First-principles data

## Si7C in Amm2, +3.38% [100]/[001] shear strain
hybrid DFT (HSE06) results
lowest zone-center optical phonon frequency (negative if imaginary): 97.68 cm-1

## potassium beryllium nitride KBeN in Cmce
PET-OMat-S (machine-learned potential) results
remark: doubtful: it relaxed to a cell whose proportions differ from the given one's by over 8%
bulk modulus: 39 GPa

## intermetallic PtAg3 in C2/m
hybrid DFT (HSE06) results
ΔHf: -0.03 eV atom⁻¹

## ordered PbS0.25Se0.25Te0.5 in R3m, at a pressure of 3 GPa
SevenNet-l3i5 (machine-learned potential) results
lowest zone-center optical phonon frequency (negative if imaginary): 35.14 cm-1